When amorphous C0.33H0.27Si0.27N0.13 (ρ = 2.168 g/cm³) is calculated with r2SCAN with HSE06's shift (remark: a learned potential made the glass; this method failed a lab check: refractive index), the refractive index at 633 nm is 2.209.
We ran r2SCAN on amorphous B2O3-Y2O3-SiO2 (24.6 mol% SiO2 and 14 mol% Y2O3, balance B2O3) (remark: a learned potential made the glass) and found that its static dielectric constant is 6.20.